Relaxed structures from a DFT study of Ge on Sb's site at the Ga core of the 30° Shockley partial in GaSb (F-43m)

They can include metastable forms and reference structures, such as a clean host or a free molecule. Learned potentials proposed many of the starting structures, and made any amorphous part.

The defect in the dipole's cell (Ga288GeSb287, charge +1), relaxed in r2SCAN:
576
Lattice="23.1983 -21.2788 1.0439 21.9976 21.2788 -0.9209 0 0 17.3492" pbc="T T T"
Sb 13.513 10.181 -0.389
Ga 16.037 11.056 -0.256
Ga 31.075 11.062 -0.318
Sb 18.606 6.635 -0.196
Sb 26.129 6.623 -0.157
Ga 21.115 7.512 -0.159
Ga 28.618 7.513 -0.207
Sb 21.084 10.167 -0.18
Sb 28.59 10.161 -0.223
Ga 23.59 11.047 -0.172
Sb 16.062 13.722 -0.239
Ga 18.584 14.595 -0.158
Ga 26.089 14.588 -0.17
Sb 23.708 3.082 -0.067
Ga 18.676 3.983 -0.12
Ga 26.197 3.971 -0.087
Sb 23.589 13.703 -0.142
Sb 26.116 17.244 -0.096
Sb 18.639 17.255 -0.087
Ga 21.164 18.152 -0.048
Sb 21.353 -0.451 0.079
Ga 16.468 0.449 0.064
Ga 23.845 0.43 0.063
Sb 14.023 -0.482 0.152
Ga 14.04 -3.144 0.304
Ga 29.069 -3.12 0.284
Sb 31.694 -7.512 0.441
Ga 11.61 -6.825 0.497
Ga 34.22 -6.588 0.543
Sb 11.629 -4.212 0.506
Sb 34.222 -3.905 0.452
Sb 9.08 -7.584 0.634
Ga 6.604 -3.131 0.765
Ga 36.765 -3.063 0.898
Sb 6.646 -0.454 0.921
Ga 4.209 0.48 1.027
Sb 44.567 -0.457 1.151
Ga 42.087 0.449 1.205
Sb 4.567 3.119 1.295
Sb 36.908 -0.402 1.355
Ga 7.123 3.987 1.37
Sb 7.181 6.647 1.477
Ga 37.312 4.07 1.61
Sb 37.357 6.705 1.651
Ga 9.718 7.495 1.694
Sb 12.362 3.044 1.832
Sb 34.831 3.228 1.844
Ga 32.343 7.593 1.824
Sb 32.337 10.225 1.835
Ga 12.258 11.086 1.76
Sb 14.812 6.634 1.864
Sb 17.31 10.173 1.925
Sb 10.364 -0.673 2
Ga 14.869 3.975 1.952
Ga 29.931 3.989 2.039
Sb 22.374 6.625 2.02
Sb 29.88 6.643 1.953
Ga 17.33 7.515 1.956
Ga 24.874 7.506 2.013
Sb 24.84 10.159 1.995
Ga 27.337 11.041 1.955
Ga 19.825 11.052 1.984
Sb 19.838 13.71 2.013
Sb 27.328 13.691 1.982
Ga 22.347 14.595 2.037
Sb 19.947 3.091 2.075
Sb 27.455 3.086 2.088
Ga 22.447 3.971 2.09
Sb 22.394 17.252 2.114
Ga 24.902 18.15 2.099
Sb 25.117 -0.461 2.241
Sb 32.508 -0.452 2.2
Ga 27.595 0.433 2.223
Ga 22.767 -17.265 2.333
Sb 17.621 -0.448 2.294
Ga 12.736 0.437 2.263
Ga 20.112 0.443 2.252
Sb 20.26 -18.167 2.363
Sb 22.834 -14.611 2.421
Ga 25.347 -13.726 2.436
Ga 22.834 -6.642 2.444
Sb 22.773 -3.989 2.379
Ga 17.762 -3.1 2.399
Ga 25.276 -3.113 2.389
Ga 17.853 -13.698 2.486
Sb 17.856 -11.051 2.515
Sb 25.37 -11.069 2.472
Ga 20.356 -10.172 2.47
Ga 27.886 -10.193 2.522
Sb 20.332 -7.521 2.456
Sb 27.878 -7.534 2.5
Ga 15.318 -6.655 2.534
Sb 15.278 -4.003 2.482
Sb 30.351 -3.994 2.5
Ga 32.861 -3.081 2.55
Ga 30.396 -6.655 2.583
Ga 10.334 -3.262 2.61
Sb 32.942 -11.104 2.69
Ga 12.849 -10.208 2.66
Sb 12.836 -7.569 2.691
Sb 35.477 -7.515 2.749
Ga 34.803 0.705 2.651
Ga 7.823 -6.713 2.82
Sb 7.838 -4.07 2.88
Ga 38.008 -6.665 2.968
Sb 38.065 -4.001 3.041
Ga 8.102 0.451 2.987
Ga 40.61 -3.134 3.144
Sb 3.046 -0.46 3.198
Ga 0.576 0.456 3.25
Sb 40.881 -0.475 3.366
Ga 38.419 0.402 3.433
Sb 8.431 3.065 3.526
Sb 38.544 3.09 3.708
Ga 36.111 7.574 3.838
Ga 10.999 3.88 3.924
Sb 10.995 6.57 3.896
Ga 33.62 4.181 3.999
Sb 33.592 6.787 3.985
Ga 13.516 7.494 4.009
Sb 13.517 10.171 3.956
Ga 31.084 11.072 4.026
Sb 18.599 6.63 4.144
Ga 28.627 7.523 4.127
Sb 28.595 10.173 4.115
Ga 16.04 11.049 4.084
Sb 16.064 13.713 4.104
Sb 16.154 3.091 4.166
Sb 31.21 3.092 4.179
Ga 18.669 3.974 4.222
Sb 26.137 6.627 4.183
Ga 21.109 7.511 4.18
Sb 21.084 10.168 4.158
Ga 23.59 11.051 4.166
Sb 23.599 13.709 4.196
Ga 18.585 14.587 4.187
Ga 26.102 14.597 4.168
Sb 26.147 17.256 4.241
Sb 23.715 3.086 4.273
Ga 26.203 3.973 4.251
Sb 18.643 17.246 4.269
Ga 21.16 18.146 4.3
Sb 21.4 -0.45 4.416
Sb 28.815 -0.462 4.428
Ga 16.301 0.447 4.432
Ga 23.885 0.436 4.407
Ga 31.281 0.412 4.376
Sb 24.001 -18.161 4.493
Ga 26.523 -17.261 4.515
Ga 21.519 -3.102 4.54
Sb 13.797 -0.474 4.545
Ga 19.026 -17.263 4.55
Sb 19.089 -14.607 4.632
Sb 26.598 -14.606 4.608
Ga 21.59 -13.719 4.598
Sb 21.603 -11.063 4.635
Ga 24.111 -10.182 4.637
Sb 24.093 -7.527 4.622
Ga 19.082 -6.64 4.627
Sb 19.026 -3.989 4.566
Sb 26.548 -4 4.582
Ga 14.012 -3.122 4.644
Ga 29.055 -3.111 4.632
Ga 29.122 -13.727 4.679
Sb 29.159 -11.064 4.705
Ga 16.61 -10.173 4.695
Sb 16.587 -7.526 4.688
Ga 26.605 -6.655 4.655
Sb 14.122 -11.075 4.79
Ga 31.686 -10.187 4.831
Sb 31.699 -7.51 4.779
Ga 11.546 -6.643 4.844
Sb 34.244 -3.891 4.791
Ga 34.221 -6.58 4.878
Sb 11.523 -3.975 4.858
Sb 9.069 -7.563 4.977
Ga 6.662 -3.146 5.099
Ga 36.818 -3.101 5.214
Sb 6.904 -0.479 5.205
Ga 34.902 0.701 5.18
Ga 4.401 0.451 5.329
Sb 44.53 -0.464 5.521
Sb 37.196 -0.472 5.615
Ga 42.067 0.454 5.576
Sb 4.591 3.108 5.624
Ga 7.136 3.978 5.689
Sb 7.191 6.642 5.803
Ga 37.353 4.079 5.888
Sb 37.373 6.712 5.976
Ga 9.724 7.495 6.025
Sb 34.889 3.205 6.071
Ga 12.256 11.09 6.096
Sb 12.323 3.024 6.189
Sb 14.798 6.618 6.211
Ga 32.344 7.595 6.176
Sb 32.339 10.226 6.185
Ga 14.848 3.952 6.299
Ga 29.94 3.986 6.322
Sb 29.881 6.642 6.289
Ga 17.32 7.505 6.296
Ga 24.874 7.506 6.348
Sb 17.306 10.165 6.266
Sb 24.838 10.159 6.332
Ga 19.822 11.046 6.324
Ga 27.334 11.038 6.293
Sb 27.322 13.687 6.327
Sb 19.95 3.092 6.411
Sb 27.463 3.085 6.427
Ga 22.448 3.973 6.426
Sb 22.375 6.626 6.357
Sb 19.84 13.706 6.355
Ga 22.35 14.594 6.373
Ga 24.909 18.157 6.43
Sb 32.772 -0.384 6.466
Sb 22.401 17.252 6.453
Sb 17.649 -0.453 6.567
Sb 25.123 -0.457 6.609
Ga 20.13 0.444 6.555
Ga 27.606 0.433 6.594
Sb 20.259 -18.162 6.698
Ga 22.766 -17.259 6.674
Sb 22.781 -3.986 6.725
Ga 17.762 -3.104 6.722
Ga 25.286 -3.11 6.737
Sb 22.835 -14.604 6.759
Ga 17.866 -13.692 6.814
Ga 25.345 -13.714 6.776
Sb 25.375 -11.057 6.809
Ga 20.361 -10.168 6.809
Sb 20.334 -7.516 6.8
Sb 27.894 -7.518 6.838
Ga 22.837 -6.639 6.786
Sb 15.28 -4.007 6.801
Sb 30.385 -3.965 6.829
Ga 12.571 0.421 6.764
Sb 17.862 -11.046 6.854
Ga 27.893 -10.179 6.863
Ga 15.324 -6.659 6.858
Ga 30.416 -6.634 6.923
Ga 32.899 -3.03 6.887
Sb 32.944 -11.104 7.027
Ga 12.849 -10.211 6.955
Sb 12.84 -7.574 6.954
Sb 35.472 -7.51 7.088
Ga 10.305 -3.257 7.138
Ga 7.816 -6.723 7.174
Ga 38.007 -6.679 7.313
Sb 7.815 -4.084 7.258
Sb 38.061 -4.016 7.391
Ga 40.599 -3.134 7.492
Sb 3.09 -0.451 7.476
Ga 7.933 0.478 7.493
Ga 0.612 0.457 7.555
Sb 10.288 -0.666 7.749
Sb 40.841 -0.469 7.738
Ga 38.397 0.493 7.784
Sb 8.392 3.089 7.883
Sb 38.543 3.145 8.034
Sb 10.984 6.579 8.238
Ga 36.118 7.589 8.159
Ga 10.977 3.894 8.273
Ga 33.625 4.062 8.253
Sb 33.629 6.705 8.298
Ga 13.508 7.504 8.348
Sb 13.511 10.182 8.297
Ga 16.039 11.048 8.424
Ga 31.075 11.063 8.368
Sb 16.064 13.712 8.449
Sb 16.172 3.086 8.502
Sb 31.191 3.113 8.506
Sb 18.604 6.637 8.481
Sb 26.13 6.624 8.52
Ga 21.113 7.513 8.517
Ga 28.62 7.512 8.459
Sb 21.083 10.168 8.498
Sb 28.59 10.161 8.451
Ga 23.588 11.049 8.504
Sb 23.588 13.704 8.537
Ga 18.584 14.592 8.525
Ga 26.088 14.589 8.508
Ga 31.458 0.468 8.637
Sb 23.711 3.083 8.609
Ga 18.673 3.984 8.556
Ga 26.2 3.972 8.582
Sb 26.115 17.244 8.584
Sb 18.64 17.253 8.615
Ga 21.166 18.15 8.641
Sb 28.957 -0.457 8.74
Ga 16.463 0.45 8.739
Sb 24.008 -18.161 8.827
Ga 26.532 -17.264 8.844
Sb 14.019 -0.482 8.827
Sb 21.356 -0.449 8.762
Ga 23.849 0.432 8.752
Ga 19.046 -17.253 8.89
Sb 26.602 -14.607 8.937
Ga 21.596 -13.713 8.937
Sb 19.011 -3.983 8.904
Sb 26.583 -3.983 8.922
Ga 21.506 -3.1 8.876
Sb 19.093 -14.599 8.968
Ga 29.129 -13.737 9.01
Sb 21.612 -11.058 8.972
Sb 29.16 -11.07 9.041
Ga 16.601 -10.173 9.031
Ga 24.12 -10.174 8.976
Sb 16.572 -7.524 9.027
Sb 24.107 -7.518 8.959
Ga 19.069 -6.636 8.965
Ga 26.62 -6.641 8.992
Ga 14.039 -3.144 8.979
Ga 29.107 -3.112 8.982
Sb 14.101 -11.046 9.124
Sb 31.697 -7.508 9.123
Ga 31.684 -10.186 9.169
Ga 11.609 -6.824 9.173
Ga 34.221 -6.586 9.228
Sb 11.627 -4.212 9.181
Sb 34.204 -3.896 9.158
Sb 9.079 -7.584 9.317
Ga 6.604 -3.13 9.444
Ga 36.769 -3.158 9.556
Sb 6.644 -0.453 9.603
Ga 4.207 0.48 9.713
Sb 37.099 -0.482 9.89
Sb 44.573 -0.46 9.854
Ga 42.095 0.449 9.917
Sb 4.565 3.12 9.973
Ga 7.122 3.988 10.046
Ga 37.38 4.095 10.238
Sb 7.18 6.648 10.153
Sb 37.371 6.725 10.307
Ga 34.854 0.703 10.414
Ga 9.717 7.498 10.37
Ga 12.249 11.105 10.439
Sb 12.361 3.044 10.507
Sb 34.874 3.296 10.462
Sb 14.81 6.635 10.541
Ga 32.365 7.557 10.486
Sb 32.347 10.198 10.51
Ga 14.868 3.976 10.627
Sb 29.886 6.646 10.621
Ga 17.328 7.517 10.634
Sb 17.307 10.176 10.608
Ga 27.336 11.04 10.628
Sb 10.364 -0.673 10.675
Sb 19.945 3.091 10.748
Ga 29.931 3.997 10.67
Sb 22.373 6.626 10.695
Ga 24.872 7.507 10.686
Sb 24.839 10.16 10.669
Ga 19.822 11.052 10.662
Sb 19.834 13.71 10.696
Sb 27.329 13.69 10.657
Ga 22.344 14.594 10.716
Sb 27.463 3.082 10.756
Ga 22.445 3.973 10.762
Sb 22.395 17.251 10.799
Ga 24.902 18.15 10.78
Sb 25.161 -0.455 10.913
Sb 32.622 -0.514 10.926
Ga 12.735 0.438 10.938
Ga 20.103 0.443 10.926
Ga 27.662 0.431 10.886
Sb 20.265 -18.164 11.039
Ga 22.772 -17.262 11.013
Sb 17.615 -0.449 10.968
Sb 22.837 -14.607 11.097
Ga 25.35 -13.721 11.112
Sb 25.376 -11.062 11.147
Ga 20.362 -10.167 11.143
Sb 20.337 -7.516 11.13
Ga 22.841 -6.637 11.118
Sb 22.783 -3.983 11.052
Ga 17.759 -3.101 11.072
Ga 25.288 -3.109 11.063
Ga 17.871 -13.69 11.152
Sb 17.862 -11.045 11.187
Ga 27.893 -10.182 11.199
Sb 27.893 -7.521 11.175
Ga 15.317 -6.658 11.208
Sb 15.276 -4.005 11.156
Sb 30.428 -3.972 11.184
Ga 12.851 -10.214 11.33
Ga 30.411 -6.637 11.274
Ga 10.335 -3.262 11.286
Sb 32.94 -11.101 11.368
Sb 12.836 -7.574 11.365
Ga 33.011 -3.176 11.419
Sb 35.452 -7.495 11.453
Ga 7.823 -6.712 11.499
Ga 37.988 -6.668 11.644
Sb 7.839 -4.07 11.557
Ga 8.106 0.453 11.663
Sb 38.018 -4.005 11.756
Ga 40.562 -3.138 11.829
Sb 3.043 -0.46 11.886
Ga 0.57 0.456 11.948
Sb 40.791 -0.466 12.051
Ga 38.33 0.492 12.117
Sb 8.433 3.067 12.201
Sb 38.533 3.144 12.389
Ga 36.126 7.563 12.508
Ga 11 3.883 12.599
Sb 10.995 6.573 12.571
Sb 13.513 10.179 12.631
Ga 33.58 4.107 12.659
Sb 33.617 6.734 12.654
Ga 13.514 7.501 12.683
Ga 31.09 11.06 12.695
Sb 16.153 3.09 12.84
Sb 18.598 6.63 12.819
Ga 28.627 7.522 12.796
Sb 21.084 10.166 12.833
Sb 28.597 10.172 12.786
Ga 23.59 11.05 12.841
Ga 16.033 11.062 12.763
Sb 16.045 13.729 12.789
Ga 26.103 14.595 12.843
Sb 23.715 3.085 12.941
Sb 31.162 3.118 12.856
Ga 18.667 3.974 12.896
Ga 26.202 3.974 12.916
Sb 26.137 6.627 12.852
Ga 21.108 7.51 12.855
Sb 23.6 13.707 12.871
Ga 18.568 14.595 12.862
Sb 18.622 17.257 12.948
Sb 26.153 17.254 12.916
Ga 21.144 18.15 12.976
Sb 21.401 -0.452 13.079
Sb 28.887 -0.473 13.097
Ga 16.298 0.445 13.106
Ga 23.887 0.435 13.062
Ga 31.354 0.48 13.051
Sb 24 -18.161 13.174
Ga 19.044 -17.257 13.229
Ga 26.523 -17.259 13.194
Sb 19.024 -3.991 13.238
Ga 21.517 -3.104 13.21
Sb 13.795 -0.476 13.219
Sb 19.087 -14.602 13.309
Sb 26.598 -14.604 13.284
Ga 21.591 -13.716 13.274
Sb 21.605 -11.06 13.309
Ga 24.113 -10.179 13.311
Sb 24.098 -7.523 13.296
Ga 26.611 -6.65 13.328
Ga 19.081 -6.643 13.3
Sb 26.563 -3.992 13.253
Ga 14.012 -3.124 13.319
Ga 29.085 -3.133 13.303
Ga 29.123 -13.722 13.354
Sb 29.163 -11.059 13.38
Ga 16.609 -10.179 13.369
Sb 16.585 -7.531 13.361
Sb 14.12 -11.084 13.462
Ga 31.687 -10.168 13.506
Sb 31.726 -7.493 13.456
Ga 11.547 -6.648 13.518
Sb 11.523 -3.979 13.532
Ge 34.218 -3.932 13.508
Sb 9.072 -7.572 13.65
Ga 34.214 -6.424 13.555
Ga 6.665 -3.144 13.774
Ga 36.582 -3.193 13.879
Sb 6.911 -0.478 13.88
Ga 4.41 0.452 14.003
Sb 37.06 -0.513 14.246
Sb 44.476 -0.458 14.2
Ga 41.992 0.453 14.271
Sb 4.595 3.109 14.299
Ga 7.138 3.981 14.364
Sb 7.192 6.644 14.477
Ga 37.367 4.094 14.602
Sb 37.366 6.724 14.666
Ga 9.724 7.5 14.699
Ga 34.833 0.711 14.766
Sb 34.859 3.304 14.827
Ga 12.253 11.11 14.767
Sb 12.324 3.025 14.864
Sb 14.799 6.618 14.883
Ga 32.355 7.566 14.85
Sb 17.305 10.168 14.939
Sb 32.343 10.204 14.85
Ga 14.85 3.952 14.972
Ga 29.913 4.003 15.029
Sb 22.376 6.624 15.029
Sb 29.877 6.651 14.963
Ga 17.32 7.507 14.97
Ga 24.875 7.505 15.02
Sb 24.839 10.157 15.005
Ga 19.821 11.048 14.996
Ga 27.336 11.035 14.966
Sb 19.837 13.708 15.022
Sb 27.324 13.684 15
Ga 22.347 14.594 15.044
Sb 19.951 3.09 15.082
Sb 27.447 3.083 15.096
Ga 22.449 3.972 15.097
Sb 22.401 17.252 15.12
Ga 24.91 18.157 15.1
Sb 17.649 -0.454 15.238
Ga 20.13 0.442 15.221
Ga 27.598 0.43 15.235
Sb 25.115 -0.462 15.258
Sb 32.592 -0.497 15.258
Sb 20.245 -18.166 15.385
Ga 22.758 -17.263 15.353
Sb 22.827 -14.608 15.436
Sb 22.775 -3.988 15.394
Ga 17.761 -3.106 15.396
Ga 25.279 -3.114 15.4
Ga 12.573 0.421 15.439
Ga 17.867 -13.693 15.496
Ga 25.34 -13.718 15.451
Sb 25.37 -11.062 15.484
Sb 17.858 -11.047 15.531
Ga 20.359 -10.17 15.484
Ga 27.888 -10.186 15.536
Sb 20.331 -7.519 15.474
Sb 27.886 -7.527 15.513
Ga 15.323 -6.662 15.532
Ga 22.834 -6.642 15.459
Sb 15.279 -4.01 15.475
Sb 30.39 -3.98 15.509
Ga 32.962 -3.179 15.459
Ga 12.85 -10.22 15.631
Sb 12.84 -7.581 15.628
Ga 30.406 -6.644 15.586
Sb 32.945 -11.1 15.699
Sb 35.455 -7.492 15.738
Ga 7.818 -6.724 15.843
Ga 10.307 -3.258 15.812
Sb 7.817 -4.085 15.93
Ga 37.978 -6.642 15.995
Sb 37.999 -3.971 16.049
Sb 3.088 -0.451 16.139
Ga 40.549 -3.126 16.159
Ga 0.608 0.456 16.212
Ga 7.939 0.48 16.166
Sb 10.292 -0.666 16.424
Sb 40.714 -0.455 16.423
Ga 38.22 0.484 16.539
Sb 8.395 3.09 16.556
Sb 38.51 3.138 16.751
Ga 10.979 3.895 16.947
Sb 10.986 6.58 16.911
Ga 36.108 7.585 16.86
Sb 33.611 6.716 17.004
Ga 13.509 7.503 17.02
Ga 33.589 4.078 17.052
Sb 16.174 3.086 17.176
Sb 31.154 3.118 17.195
Sb 28.849 -0.468 17.419
Ga 31.305 0.473 17.369
Sb 24.008 -18.163 17.499
Ga 26.531 -17.265 17.516
Ga 21.505 -3.103 17.548
Ga 19.021 -17.263 17.574
Sb 26.6 -14.609 17.611
Ga 21.585 -13.721 17.615
Sb 21.604 -11.065 17.648
Sb 24.096 -7.528 17.634
Ga 19.067 -6.639 17.64
Sb 19.009 -3.985 17.578
Sb 26.555 -3.997 17.59
Sb 19.08 -14.607 17.652
Ga 29.128 -13.739 17.684
Sb 29.159 -11.073 17.715
Ga 16.598 -10.175 17.71
Ga 24.111 -10.183 17.65
Sb 16.57 -7.526 17.703
Ga 26.607 -6.653 17.664
Sb 14.097 -11.049 17.805
Ga 31.683 -10.188 17.841
